DFT results

We ran GFN1-xTB (tight binding) on Ga3BAs4 (R3m) and found that its mean atomic volume is 21.2 Å3/atom.
We ran PBEsol on HfZrZn<sub>2</sub> (P4mm) and found that its intrinsic resistivity at 300 K is 30.9 uOhm cm.